Computed values

* amorphous phase of TiSi2O6, one Ar atom, at one cell's bottleneck, in a ring of 1 Ti, 7 Si and 8 O atoms, centred 1.75 Å from the nearest atom of the undisturbed glass, closest contact Ar to O 2.66 Å: r2SCAN+rVV10 (remark: not checked against measurements; a learned potential made the glass) activation energy of permeability (peak of the lowest-barrier path across the glass, gas-phase reference) 1.20 eV, overall diffusion barrier along the optimal minimum-energy path (MEP) through the glass, referenced to the lowest-energy site 1.48 eV, permeation-barrier zero-point correction ΔE_ZPE 0.03 eV
* amorphous phase of Sc2O3, one He atom: r2SCAN+rVV10 (remark: not checked against measurements; a learned potential made the glass; in some cells a lower path may be missing) overall permeation barrier along the optimal minimum-energy path (MEP) through the glass, referenced to the isolated gas species (5-cell median) 1.69 eV, zero-point-corrected permeation barrier (maximum along the most favorable pathway through the glass, referenced to the isolated gas-phase species, median of 5 simulation cells) 1.77 eV, activation energy for diffusion, from the most stable site to the top of the easiest path through the glass (median of 5 cells) 1.18 eV, migration energy Em including zero-point energy (highest point of the easiest path across the glass, relative to the most stable site, 5-cell median) 1.19 eV
* amorphous phase of GeSe, one He atom: rev-vdW-DF2 on r2SCAN+rVV10 geometries (remark: not checked against measurements; a learned potential made the glass) overall permeation barrier along the optimal minimum-energy path (MEP) through the glass, referenced to the isolated gas species (5-cell median) 0.68 eV, activation energy for diffusion, from the most stable site to the top of the easiest path through the glass (median of 5 cells) 0.62 eV
* amorphous phase of SiO2, one NH3 molecule, at one cell's bottleneck, in a ring of 11 Si and 11 O atoms, centred 2.2 Å from the nearest atom of the undisturbed glass, closest contact H to O 2.10 Å: PBE0-D3(BJ) on r2SCAN+rVV10 geometries (remark: not checked against measurements; a learned potential made the glass; a lower path may be missing) activation energy of permeability (peak of the lowest-barrier path across the glass, gas-phase reference) 0.49 eV, overall diffusion barrier along the optimal minimum-energy path (MEP) through the glass, referenced to the lowest-energy site 1.20 eV
* amorphous phase of Si4O5N2, one Cl2 molecule, at one cell's bottleneck, in a ring of 7 Si, 3 N and 4 O atoms, centred 2.13 Å from the nearest atom of the undisturbed glass, closest contact Cl to O 2.57 Å: rev-vdW-DF2 on r2SCAN+rVV10 geometries (remark: not checked against measurements; a learned potential made the glass; for the intact gas, which may also react with the glass) activation energy of permeability (peak of the lowest-barrier path across the glass, gas-phase reference) 4.15 eV, overall diffusion barrier along the optimal minimum-energy path (MEP) through the glass, referenced to the lowest-energy site 3.94 eV
* a-Si:H supercell of composition H12Si108 (hydrogen atomic fraction 10%), one Kr atom, at one cell's bottleneck, in a ring of 11 Si atoms, centred 0.69 Å from the nearest atom of the undisturbed glass, closest contact Kr to H 2.38 Å: PBE0-D3(BJ) on r2SCAN+rVV10 geometries (remark: not checked against measurements; a learned potential made the glass) activation energy of permeability (peak of the lowest-barrier path across the glass, gas-phase reference) 3.36 eV, overall diffusion barrier along the optimal minimum-energy path (MEP) through the glass, referenced to the lowest-energy site 2.68 eV
* amorphous phase of La2Si2O7, one Kr atom, single-cell bottleneck, center-to-nearest-atom distance 1.98 Å in the pristine glass, closest approach 2.78 Å between Kr and O: r2SCAN on r2SCAN+rVV10 geometries (remark: not checked against measurements; a learned potential made the glass; bonds of the glass change; the gas only turns or shifts at the saddle; a lower path may be missing) activation energy of permeability (peak of the lowest-barrier path across the glass, gas-phase reference) 3.73 eV
* amorphous phase of CaMgSi2O6, one H2O molecule, single-cell bottleneck, center-to-nearest-atom distance 1.51 Å in the pristine glass, closest approach 1.24 Å between H and O: PBE0-D3(BJ) on r2SCAN+rVV10 geometries (remark: not checked against measurements; a learned potential made the glass; bonds of the glass change; for the intact gas, which may also react with the glass; the gas reacts beyond the saddle; a lower path may be missing) activation energy of permeability (peak of the lowest-barrier path across the glass, gas-phase reference) 0.71 eV, overall diffusion barrier along the optimal minimum-energy path (MEP) through the glass, referenced to the lowest-energy site 1.88 eV
* amorphous phase of LaAlO3, one He atom, at one cell's bottleneck, in a ring of 2 Al, 2 La and 4 O atoms, centred 1.83 Å from the nearest atom of the undisturbed glass, closest contact He to O 2.09 Å: rev-vdW-DF2 on r2SCAN+rVV10 geometries (remark: not checked against measurements; a learned potential made the glass; the top is approximate, as no saddle converged) activation energy of permeability (peak of the lowest-barrier path across the glass, gas-phase reference) 1.47 eV, overall diffusion barrier along the optimal minimum-energy path (MEP) through the glass, referenced to the lowest-energy site 1.28 eV
* amorphous phase of ZrSiO4, one Ar atom, at one cell's bottleneck, in a ring of 3 Zr, 3 Si and 6 O atoms, centred 0.77 Å from the nearest atom of the undisturbed glass, closest contact Ar to O 2.54 Å: PBE0-D3(BJ) on r2SCAN+rVV10 geometries (remark: not checked against measurements; a learned potential made the glass; bonds of the glass change) activation energy of permeability (peak of the lowest-barrier path across the glass, gas-phase reference) 3.80 eV, overall diffusion barrier along the optimal minimum-energy path (MEP) through the glass, referenced to the lowest-energy site 3.32 eV
* amorphous phase of GeSe2, one Ne atom, at one cell's bottleneck, in a ring of 10 Ge and 10 Se atoms, centred 2.53 Å from the nearest atom of the undisturbed glass, closest contact Ne to Se 2.77 Å: rev-vdW-DF2 on r2SCAN+rVV10 geometries (remark: not checked against measurements; a learned potential made the glass; the top is approximate, as no saddle converged) activation energy of permeability (peak of the lowest-barrier path across the glass, gas-phase reference) 0.41 eV, overall diffusion barrier along the optimal minimum-energy path (MEP) through the glass, referenced to the lowest-energy site 0.49 eV
* amorphous phase of GeO2, one N2 molecule, at one cell's bottleneck, in a ring of 8 Ge and 8 O atoms, centred 2.1 Å from the nearest atom of the undisturbed glass, closest contact N to O 2.56 Å: r2SCAN on r2SCAN+rVV10 geometries (remark: not checked against measurements; a learned potential made the glass; the top is approximate, as no saddle converged) activation energy of permeability (peak of the lowest-barrier path across the glass, gas-phase reference) 0.92 eV, overall diffusion barrier along the optimal minimum-energy path (MEP) through the glass, referenced to the lowest-energy site 1.01 eV
* porous organosilicate glass (SiCOH) with two methyl groups to three Si (modelled as Si27C18O45H54), one NO molecule, at one cell's bottleneck, centred 2.6 Å from the nearest atom of the undisturbed glass, closest contact N to H 2.72 Å: r2SCAN+rVV10 (remark: not checked against measurements; the glass is a bond-switching model; the search can miss sites where the gas takes an electron or reacts; the top is approximate, as no saddle converged) activation energy of permeability (peak of the lowest-barrier path across the glass, gas-phase reference) -0.13 eV, overall diffusion barrier along the optimal minimum-energy path (MEP) through the glass, referenced to the lowest-energy site 0.14 eV, permeation-barrier zero-point correction ΔE_ZPE 0.01 eV
* Si30B8O72 glass (a borosilicate with cation ratio B:Si = 4:15), one triplet O2 molecule, at one cell's bottleneck, in a ring of 6 Si, 2 B and 8 O atoms, centred 2.21 Å from the nearest atom of the undisturbed glass, closest contact O to O 2.47 Å: r2SCAN on r2SCAN+rVV10 geometries (remark: not checked against measurements; the glass is a bond-switching model; the search can miss sites where the gas takes an electron or reacts) activation energy of permeability (peak of the lowest-barrier path across the glass, gas-phase reference) 0.73 eV, overall diffusion barrier along the optimal minimum-energy path (MEP) through the glass, referenced to the lowest-energy site 0.84 eV
* amorphous phase of HfAl2O5, one Ar atom, at one cell's bottleneck, in a ring of 4 Al, 1 Hf and 5 O atoms, centred 0.97 Å from the nearest atom of the undisturbed glass, closest contact Ar to Al 2.41 Å: r2SCAN+rVV10 (remark: not checked against measurements; a learned potential made the glass; bonds of the glass change; a lower path may be missing) activation energy of permeability (peak of the lowest-barrier path across the glass, gas-phase reference) 5.25 eV, overall diffusion barrier along the optimal minimum-energy path (MEP) through the glass, referenced to the lowest-energy site 4.10 eV, permeation-barrier zero-point correction ΔE_ZPE 0.04 eV
* amorphous phase of Y2Si2O7, one Ne atom, at one cell's bottleneck, in a ring of 3 Y, 1 Si and 4 O atoms, centred 1.74 Å from the nearest atom of the undisturbed glass, closest contact Ne to O 2.27 Å: r2SCAN+rVV10 (remark: not checked against measurements; a learned potential made the glass; bonds of the glass change) activation energy of permeability (peak of the lowest-barrier path across the glass, gas-phase reference) 1.54 eV, overall diffusion barrier along the optimal minimum-energy path (MEP) through the glass, referenced to the lowest-energy site 1.54 eV, permeation-barrier zero-point correction ΔE_ZPE 0.04 eV
* amorphous HfO2, one triplet O2 molecule: rev-vdW-DF2 on r2SCAN+rVV10 geometries (remark: not checked against measurements; a learned potential made the glass; the search can miss sites where the gas takes an electron or reacts; for the intact gas, which may also react with the glass; may be too low, as a cell with no path isn't counted; in some cells the gas only turns or shifts at the saddle, or the gas is partly an ion, which semilocal DFT favours, or some of the gas's spin passes to the glass, or a lower path may be missing, or the top is approximate, as no saddle converged) overall permeation barrier along the optimal minimum-energy path (MEP) through the glass, referenced to the isolated gas species (4-cell median) 3.39 eV, activation energy for diffusion, from the most stable site to the top of the easiest path through the glass (median of 4 cells) 2.32 eV
* amorphous phase of GeS2, one H2O molecule, at one cell's bottleneck, in a ring of 9 Ge and 9 S atoms, centred 2.72 Å from the nearest atom of the undisturbed glass, closest contact H to S 2.31 Å: PBE0-D3(BJ) on r2SCAN+rVV10 geometries (remark: not checked against measurements; a learned potential made the glass; a lower path may be missing) activation energy of permeability (peak of the lowest-barrier path across the glass, gas-phase reference) -0.13 eV, overall diffusion barrier along the optimal minimum-energy path (MEP) through the glass, referenced to the lowest-energy site 0.49 eV
* amorphous phase of As2Se3, one NO molecule, single-cell bottleneck, center-to-nearest-atom distance 1.96 Å in the pristine glass, closest approach 2.66 Å between N and Se: r2SCAN on r2SCAN+rVV10 geometries (remark: not checked against measurements; a learned potential made the glass; the search can miss sites where the gas takes an electron or reacts) activation energy of permeability (peak of the lowest-barrier path across the glass, gas-phase reference) 0.65 eV, overall diffusion barrier along the optimal minimum-energy path (MEP) through the glass, referenced to the lowest-energy site 0.75 eV
* H-containing amorphous SiOCN (11 at.% H, simulated as Si40O40N18C10H14), one triplet O2 molecule, at one cell's bottleneck, in a ring of 12 Si, 5 C, 4 N and 3 O atoms, centred 1.34 Å from the nearest atom of the undisturbed glass, closest contact O to H 2.14 Å: r2SCAN+rVV10 (remark: not checked against measurements; the glass is a bond-switching model; the search can miss sites where the gas takes an electron or reacts; the barrier is only a lower bound for its path) activation energy of permeability (peak of the lowest-barrier path across the glass, gas-phase reference) 0.46 eV, overall diffusion barrier along the optimal minimum-energy path (MEP) through the glass, referenced to the lowest-energy site 0.79 eV, permeation-barrier zero-point correction ΔE_ZPE 0.04 eV
* amorphous Zr2Al2O7, one H2 molecule, at one cell's bottleneck, in a ring of 3 Al, 2 Zr and 5 O atoms, centred 1.17 Å from the nearest atom of the undisturbed glass, closest contact H to O 1.74 Å: rev-vdW-DF2 on r2SCAN+rVV10 geometries (remark: not checked against measurements; a learned potential made the glass; bonds of the glass change; for the intact gas, which may also react with the glass; a lower path may be missing) activation energy of permeability (peak of the lowest-barrier path across the glass, gas-phase reference) 2.25 eV, overall diffusion barrier along the optimal minimum-energy path (MEP) through the glass, referenced to the lowest-energy site 2.04 eV
* amorphous phase of Ga2O3, one Kr atom, at one cell's bottleneck, in a ring of 6 Ga and 6 O atoms, centred 1.16 Å from the nearest atom of the undisturbed glass, closest contact Kr to O 2.64 Å: rev-vdW-DF2 on r2SCAN+rVV10 geometries (remark: not checked against measurements; a learned potential made the glass; bonds of the glass change; a lower path may be missing) activation energy of permeability (peak of the lowest-barrier path across the glass, gas-phase reference) 5.40 eV, overall diffusion barrier along the optimal minimum-energy path (MEP) through the glass, referenced to the lowest-energy site 4.73 eV
* amorphous phase of Ta3N5, one H2 molecule, at one cell's bottleneck, in a ring of 4 Ta and 4 N atoms, centred 1.98 Å from the nearest atom of the undisturbed glass, closest contact H to N 1.89 Å: r2SCAN on r2SCAN+rVV10 geometries (remark: not checked against measurements; a learned potential made the glass; for the intact gas, which may also react with the glass) activation energy of permeability (peak of the lowest-barrier path across the glass, gas-phase reference) 2.11 eV, overall diffusion barrier along the optimal minimum-energy path (MEP) through the glass, referenced to the lowest-energy site 1.84 eV
* amorphous phase of MgSiO3, one Kr atom: r2SCAN on r2SCAN+rVV10 geometries (remark: not checked against measurements; a learned potential made the glass; in some cells a lower path may be missing, or counted from a lower form of the glass, or one of the path's saddles is unconfirmed, so the barrier may be too low) overall permeation barrier along the optimal minimum-energy path (MEP) through the glass, referenced to the isolated gas species (5-cell median) 4.51 eV, activation energy for diffusion, from the most stable site to the top of the easiest path through the glass (median of 5 cells) 3.77 eV